Relaxed structures from a DFT study of the aqueous cleavage of the Si-O bond of Si(OH)3-OGa(OH)2(H2O) (a cluster model of a silicate of Ga) by OH⁻; 3 further explicit waters

They can include metastable forms and fragments. Learned potentials proposed many of the starting structures.

An intermediate (1 Ga, 14 H, 11 O and 1 Si atoms, charge -1, singlet), relaxed in B3LYP-D4 in a continuum of water:
27
pbc="F F F"
O 0.078 2.693 0.372
Ga -0.803 0.907 1.213
O -2.221 1.885 1.909
O 0.708 0.619 2.284
O -0.938 0.268 -0.501
Si -0.468 -1.055 -1.352
O -1.513 -1.578 -2.583
O 0.991 -1.871 -1.006
O 0.447 -0.108 -2.58
O -1.275 -2.179 -0.165
O -1.617 -0.87 1.976
O 1.812 -1.799 1.652
O 1.865 1.767 -1.347
H 0.787 2.417 -0.285
H -2.14 2.819 1.669
H 1.542 -1.884 0.71
H 1.346 1.064 -1.848
H -2.205 -2.156 -2.233
H 1.721 -1.573 -1.569
H -0.143 0.397 -3.155
H -0.887 -3.064 -0.132
H -1.489 -1.517 1.186
H -1.103 -1.229 2.716
H 1.367 1.316 2.156
H 0.518 3.268 1.019
H 2.181 2.386 -2.022
H 1.439 -0.921 1.916
